DFT results

* Zn7S4Se3 [R3m], R3m order with 43% unlike pairs: PET-OMat-S+D3(BJ) (machine-learned potential) energy relative to the R3m order with 29% unlike pairs 0.171 meV/atom